First-principles data

DFT (r2SCAN) predicts that antisite selenium on the zinc sublattice in zinc-blende ZnSe (space group F-43m, cubic) (charge +2, atom: Se with 4 Se at 2.56 to 2.60 Å, part of the defect) has a net Bader charge on Se in the ground state of 0.36 e. r2SCAN on r2SCAN+rVV10 geometries gives a Se atom (bonded to 2 H, and to Ti of the surface) of intact adsorbed H2Se on pristine TiN (100) facet (coverage 0.86 per nm²) a net Bader charge of the selenium atom in the ground state of 0.12 e, a QTAIM charge of Se in the presence of the core hole, including the hole's charge of 0.02 e and a number of electrons gained by the adsorbate on core-hole formation from Bader analysis, which overestimates the charge transfer of 0.94.